Calculated properties

Task: estimate the LAK result for Nb$_2$CSb (P6$_3$/mmc) (in the unit cell of Hf$_2$CSb).
Answer: density of states within about 0.2 eV of the Fermi energy 0.688 states/eV per atom